DFT results

| Formula | Symmetry | Functional | HSE06 mean hole effective mass m_h* [m_0] |
|---|---|---|---|
| CdGaON | Pca21 | HSE06 with spin-orbit coupling where it matters, averaged at 300 K, over all directions | 1.23 |
| Cd4TeS3 | R3m | HSE06 with spin-orbit coupling where it matters, averaged at 300 K, over all directions | 0.35 |
| As6 Ca5 Ga2 | Pbam, No. 55 | HSE06 with spin-orbit coupling where it matters, averaged at 300 K, over all directions | 0.49 |
| tetragonal TlInTe2 | - | HSE06 with spin-orbit coupling where it matters, averaged at 300 K, over all directions | 0.48 |